First-principles data

Task: estimate the PBEsol on HSE06 geometries result for the N–Li complex (N_O–Liᵢ) in monoclinic HfO₂ (P2₁/c, no. 14) (charge +1, spin 1/2, on the O site with 3 Hf at a mean 2.08 Å, about C1 symmetry, nucleus: O with 3 Hf at 2.07 to 2.15 Å and 1 Li at 2.27 Å, 2.67 Å from the atom with the most spin) (remark: this charge is never the stable one).
Answer: isotropic ¹⁷O hyperfine coupling a -12.1 MHz, axial ¹⁷O hyperfine coupling b (A∥ = a + 2b) -8.41 MHz, quadrupole coupling eQVzz/h of ¹⁷O -1.32 MHz and net spin on the atom (in its Voronoi cell) 0.053 electrons

Q: What does DD-PBE0 on HSE06 geometries give for a bismuth-on-aluminum substitution in alpha-aluminum(III) oxide (charge +1, spin 1/2, about C3 symmetry, nucleus: O with 4 Al at 1.83 to 2.00 Å, 4.2 Å from the atom with the most spin, mean of 3 alike)?
A: The isotropic ¹⁷O hyperfine coupling a is -5.53 MHz, the axial ¹⁷O hyperfine coupling b (A∥ = a + 2b) is -1.87 MHz and the net spin on the atom (in its Voronoi cell) is 0.010 electrons.